r²SCAN+rVV10 predicts that strontium-doped Hf0.5Zr0.5O2, antipolar orthorhombic phase (Pbca), 6.25% of cation sites doped, 3.12% of oxygen sites vacant as compensation (cell and ions relaxed to zero stress, single Hf15Zr15Sr2O62 SQS cell) (remark: not checked against measurements) has a smallest of the three pseudocubic lattice parameters of 5.015 Å, a pseudocubic lattice parameter b_pc, with a_pc ≤ b_pc ≤ c_pc of 5.115 Å and a longest pseudocubic lattice parameter of 5.268 Å.
r2SCAN predicts that P42/nmc-phase Hf0.5Zr0.5O2 whose cation sites are 6.25% Nb and whose anion sites are 3.12% N (cell and ions relaxed to zero stress, single Hf15Zr15Nb2O62N2 SQS cell) (remark: not checked against measurements; the tetragonal cell has distorted in this method) has a smallest of the three pseudocubic lattice parameters of 5.075 Å, a pseudocubic lattice parameter b_pc, with a_pc ≤ b_pc ≤ c_pc of 5.095 Å and a longest pseudocubic lattice parameter of 5.237 Å.
LDA gives polar orthorhombic (Pca21) HfO2 (clamped to the polar phase's (001) plane at -2% biaxial strain, in its own lowest orientation) (remark: not checked against measurements) a smallest of the three pseudocubic lattice parameters of 4.878 Å, a pseudocubic lattice parameter b_pc, with a_pc ≤ b_pc ≤ c_pc of 5.079 Å and a longest pseudocubic lattice parameter of 5.199 Å.
r²SCAN+rVV10 gives the tetragonal P42/nmc phase of Hf0.5Zr0.5O2 with Sc on 6.25% of the cation sublattice, 1.56% of O sites vacant for charge compensation and a further 1.56% vacant without compensation (cell and ions relaxed to zero stress, single Hf15Zr15Sc2O62 SQS cell) (remark: not checked against measurements) a smallest of the three pseudocubic lattice parameters of 5.065 Å, a pseudocubic lattice parameter b_pc, with a_pc ≤ b_pc ≤ c_pc of 5.068 Å and a longest pseudocubic lattice parameter of 5.163 Å.
r2SCAN predicts that m-phase Hf0.5Zr0.5O2 (P21/c) containing gallium at 3.12% and tantalum at 3.12% of all cations (cell and ions relaxed to zero stress, single Hf15Zr15GaTaO64 SQS cell) (remark: not checked against measurements) has a smallest of the three pseudocubic lattice parameters of 5.122 Å, a pseudocubic lattice parameter b_pc, with a_pc ≤ b_pc ≤ c_pc of 5.181 Å and a longest pseudocubic lattice parameter of 5.314 Å.
r2SCAN gives monoclinic P21/c Hf0.5Zr0.5O2 with 6.25% cation-site Ga doping and 1.56% of O sites vacant for charge compensation (Hf15Zr15Ga2O63 SQS supercell, one configuration, matched to the polar phase's (001) plane at -2% biaxial strain, own lowest-energy orientation) (remark: not checked against measurements) a smallest of the three pseudocubic lattice parameters of 4.937 Å, a pseudocubic lattice parameter b_pc, with a_pc ≤ b_pc ≤ c_pc of 5.158 Å and a longest pseudocubic lattice parameter of 5.372 Å.
LDA gives polar orthorhombic (Pca21) Hf0.5Zr0.5O2 with Ca on 3.12% of the cation sites and compensating vacancies on 1.56% of the O sites (clamped to the polar phase's (111) plane at +2% biaxial strain, in its own lowest orientation, one quasi-random Zr16Hf15CaO63 cell) (remark: not checked against measurements) a smallest of the three pseudocubic lattice parameters of 5.046 Å, a pseudocubic lattice parameter b_pc, with a_pc ≤ b_pc ≤ c_pc of 5.063 Å and a longest pseudocubic lattice parameter of 5.238 Å.
r²SCAN+rVV10 predicts that tetragonal (P42/nmc) ZrO2 (clamped to the polar phase's (101) plane at +1% biaxial strain, in its own lowest orientation) (remark: not checked against measurements) has a smallest of the three pseudocubic lattice parameters of 5.084 Å, a pseudocubic lattice parameter b_pc, with a_pc ≤ b_pc ≤ c_pc of 5.111 Å and a longest pseudocubic lattice parameter of 5.219 Å.
HSE06 gives tetragonal (P42/nmc) ZrO2 with La on 6.25% of the cation sites and H on 3.12% of the anion sites (stress-free, one quasi-random Zr30La2O62H2 cell) (remark: not checked against measurements) a smallest of the three pseudocubic lattice parameters of 5.108 Å, a pseudocubic lattice parameter b_pc, with a_pc ≤ b_pc ≤ c_pc of 5.119 Å and a longest pseudocubic lattice parameter of 5.227 Å.
r2SCAN predicts that Hf0.5Zr0.5O2 (monoclinic, P21/c) (Hf16Zr16O64 SQS supercell, one configuration, matched to the polar phase's (111) plane at +3% biaxial strain, own lowest-energy orientation) (remark: not checked against measurements) has a smallest of the three pseudocubic lattice parameters of 4.991 Å, a pseudocubic lattice parameter b_pc, with a_pc ≤ b_pc ≤ c_pc of 5.162 Å and a longest pseudocubic lattice parameter of 5.351 Å.
PBEsol predicts that P42/nmc-phase Hf0.5Zr0.5O2 whose cation sites are 12.5% Ga and whose O sites are 3.12% vacant, the vacancies compensating the dopant (Hf14Zr14Ga4O62 SQS supercell, one configuration, matched to the polar phase's (111) plane at 0% biaxial strain, own lowest-energy orientation) (remark: not checked against measurements; the tetragonal cell is distorted, and is tetragonal only on average) has a smallest of the three pseudocubic lattice parameters of 5.039 Å, a pseudocubic lattice parameter b_pc, with a_pc ≤ b_pc ≤ c_pc of 5.068 Å and a longest pseudocubic lattice parameter of 5.175 Å.
r2SCAN gives non-polar orthorhombic (Pbcn) Hf0.5Zr0.5O2 with Sc on 6.25% of the cation sites and F on 3.12% of the anion sites (stress-free, one quasi-random Hf15Zr15Sc2O62F2 cell) (remark: not checked against measurements) a smallest of the three pseudocubic lattice parameters of 4.942 Å, a pseudocubic lattice parameter b_pc, with a_pc ≤ b_pc ≤ c_pc of 5.233 Å and a longest pseudocubic lattice parameter of 5.733 Å.